Simulation summary

## monoclinic ZrO2 (#14), Cd dopant on a Zr site, q = 0
DFT-r2SCAN results
remark: such values missed their lab check, which had only other elements
zirconium 3d initial-state core-level shift (CLS) in binding energy with respect to the pristine crystal, for the one atom with the lower value among 2 inequivalent types 3.4 Å from the center of the defect: -0.20 eV
initial-state Zr 3d core-level binding energy shift relative to the pristine crystal for an atom 3.4 Å from the defect center (higher value of 2 inequivalent site types at that distance): -0.10 eV
initial-state Zr 3d core-level binding energy shift relative to pristine bulk for an atom 3.5 Å from the defect center (3rd highest value among 3 inequivalent site types at that distance): -0.19 eV
mean initial-state Zr 3d binding energy shift from the pristine crystal for 2 atoms at 3.5 Å from the defect centre, 2nd highest in value of 3 inequivalent sets there: 0.03 eV
initial-state Zr 3d ΔBE referenced to the defect-free host (1 atom, distance to defect center 3.5 Å, algebraic maximum over 3 nonequivalent sites at that distance): 0.10 eV
initial-state Zr 3d core-level binding energy shift relative to the pristine crystal for an atom 4.0 Å from the defect center: -0.27 eV